Simulation summary

HfPtGe2 (space group Pmn21), -2% biaxial strain in the (001) plane by r2SCAN -> longest distance from Ge to its first shell of neighbours 2.773 Å, strain normal to the (001) plane 2.164 %
Li4GeO4 (space group P-1), -1% biaxial strain in the (001) plane by PBEsol -> longest distance from Ge to its first shell of neighbours 1.784 Å, strain normal to the (001) plane 0.626 %
ordered Si₀.₅Ge₀.₂₅Sn₀.₂₅ (space group Cm), biaxially strained by +1% in the (001) plane by PBEsol -> longest distance from Ge to its first shell of neighbours 2.648 Å, strain normal to the (001) plane -0.370 %
ordered Sn₀.₅Ge₀.₅Te (space group Pmn2₁), pressure: 2 GPa by rev-vdW-DF2 -> longest distance from Ge to its first shell of neighbours 2.818 Å, change in volume -6.183 %